Formula & Space group & Method & Remark & ω$_{max}$(Γ) [1/cm] \\
\hline
monoclinic Sc$_{5}$Rh & C2/m & r2SCAN & without LO-TO splitting & 253 \\